Calculated properties

Crystal & Space group & Functional & Result & expt. \\
\hline
MgTe (magnesium telluride) & R-3m & HSE06+D3 & unit-cell edge length a 4.614 Å; cell parameter along the c axis 21.43 Å; mass density 3.830 g/cm^3; average nearest-neighbor distance 2.777 Å; average layer-to-layer distance 7.143 Å & MgTe (wurtzite, P63mc): density = 3.85 g/cm³ \\
Ge5SiC & Imm2 & MACE-MPA-0 (machine-learned potential) & isotropic shear modulus μ (Hill approximation) 33.22 GPa; Hill Young's modulus EH 87.42 GPa; Poisson's ratio (Hill) 0.316; empirically predicted hardness HV 5.016 GPa & - \\